Simulation summary

surface reaction CH<sub>2</sub>CHC(O)CHCHCCH_ads → CHCHC(O)CHCHCCH_ads + H_ads on single-crystal Mo(110) | r²SCAN+rVV10//rev-vdW-DF2 (remark: the same calculation in rev-vdW-DF2 missed its lab check) | forward activation barrier from the adsorbed reactant 0.60 eV | transition-state energy relative to the gas-phase reactant -7.37 eV
surface reaction CH<sub>2</sub>NH<sub>2</sub>_ads → CH<sub>2</sub>NH_ads + H_ads on single-crystal Ru(10-15) | r²SCAN+rVV10//rev-vdW-DF2 (remark: the same calculation in rev-vdW-DF2 missed its lab check) | forward activation barrier from the adsorbed reactant 1.12 eV